Simulation summary

[BEEF-vdW] Ga3BN3P in Cm, No. 8, at 3 GPa: DOS near EF (about ±0.2 eV) = 0.032 states/eV per atom